Simulation summary

Ba4V2O8Te (Cc) was studied in DFT (r2SCAN), where its energy relative to competing phases equals 47 meV atom⁻¹.

VW6MnZn8Al16 (Pm) was studied in r²SCAN+rVV10, where its energy relative to competing phases equals 18 meV atom⁻¹ and its Fermi-level density of states equals 0.14 per eV per atom.

Within r²SCAN+rVV10, Te24O49 (P1) is found to have an energy relative to competing phases of 37 meV atom⁻¹.

Ta33Zn7 (P2_1/m) was studied in DFT (r2SCAN) (remark: with spin-orbit coupling), where its energy relative to competing phases equals 91 meV atom⁻¹.

Within r²SCAN+rVV10, Bi5As11O23 (P1) is found to have an energy relative to competing phases of 33 meV atom⁻¹.

Within DFT (r2SCAN), BaAgAl4Si2 (R-3m) is found to have an energy relative to competing phases of 23 meV atom⁻¹ and a Fermi-level density of states of 0.19 per eV per atom.

Within DFT (r2SCAN), CaBi7V8O32 (P1) is found to have an energy relative to competing phases of 27 meV atom⁻¹.

Within DFT (r2SCAN), CeY11Co35GaB24 (Amm2) is found to have an energy relative to competing phases of 56 meV atom⁻¹.

Ta7Se2S (C2/m) was studied in r²SCAN+rVV10, where its energy relative to competing phases equals 50 meV atom⁻¹ and its Fermi-level density of states equals 0.40 per eV per atom.

Within DFT (r2SCAN), Ba3MgGe2O8 (P-3) is found to have an energy relative to competing phases of 6 meV atom⁻¹.

Within r²SCAN+rVV10, KTi6Sb8 (P6/mmm) is found to have an energy relative to competing phases of 54 meV atom⁻¹ and a Fermi-level density of states of 0.53 per eV per atom.

Sc2Zr17Cu6Ga3Si25S4 (Amm2) was studied in DFT (r2SCAN), where its energy relative to competing phases equals 26 meV atom⁻¹, its cohesion energy equals 5.47 eV/atom and its Fermi-level density of states equals 0.27 per eV per atom.